DFT results

* Ag2CuGaS4 [I-4]: r²SCAN EFG Vzz (Cu) 0.07 ×10²¹ V/m², electric field gradient asymmetry η at the copper nucleus 0.00, magnitude of e²qQ/h at the Cu site 0.396 MHz, frequency of the uppermost Cu NQR line 0.198 MHz, EFG Vzz (Ga) -0.29 ×10²¹ V/m², electric field gradient asymmetry η at the gallium nucleus 0.00
* C32H28N2O6S2 [P-1]: r²SCAN+rVV10 EFG Vzz (N) -8.28 ×10²¹ V/m², electric field gradient asymmetry η at the nitrogen nucleus 0.07, magnitude of e²qQ/h at the N site 4.09 MHz, frequency of the uppermost N NQR line 3.14 MHz, EFG Vzz (S) 17.5 ×10²¹ V/m², electric field gradient asymmetry η at the sulfur nucleus 0.61
* potassium uranium chloride (KUCl4) [C2/c]: r²SCAN+U EFG Vzz (K) 0.76 ×10²¹ V/m², electric field gradient asymmetry η at the potassium nucleus 0.52, magnitude of e²qQ/h at the K site 1.11 MHz, frequency of the uppermost K NQR line 0.580 MHz
* barium rhodium phosphide (BaRh2P4) [I4/mmm]: r²SCAN EFG Vzz (P) 6.14 ×10²¹ V/m², electric field gradient asymmetry η at the phosphorus nucleus 0.75
* Cl8CoLi6 Suzuki phase: r²SCAN+U EFG Vzz (Li) 0.00 ×10²¹ V/m², EFG Vzz (Co) 8.73 ×10²¹ V/m², electric field gradient asymmetry η at the cobalt nucleus 0.00, magnitude of e²qQ/h at the Co site 88.7 MHz, frequency of the uppermost Co NQR line 19.0 MHz
* Ca6In2NS [Fm-3m]: r²SCAN+rVV10 EFG Vzz (S) 0.142 ×10²¹ V/m², electric field gradient asymmetry η at the sulfur nucleus 0.00, magnitude of e²qQ/h at the S site 0.238 MHz, frequency of the uppermost S NQR line 0.119 MHz
* TaNbZn2 [P4/mmm]: r²SCAN EFG Vzz (Ta) 18.5 ×10²¹ V/m², electric field gradient asymmetry η at the tantalum nucleus 0.00, magnitude of e²qQ/h at the Ta site 1417 MHz, frequency of the uppermost Ta NQR line 304 MHz, EFG Vzz (Nb) 7.10 ×10²¹ V/m², electric field gradient asymmetry η at the niobium nucleus 0.00
* strontium calcium silicide (SrCaSi) [Pnma]: r²SCAN EFG Vzz (Sr) 3.08 ×10²¹ V/m², electric field gradient asymmetry η at the strontium nucleus 0.53, magnitude of e²qQ/h at the Sr site 22.7 MHz, frequency of the uppermost Sr NQR line 3.70 MHz, EFG Vzz (Ca) 0.83 ×10²¹ V/m², electric field gradient asymmetry η at the calcium nucleus 0.34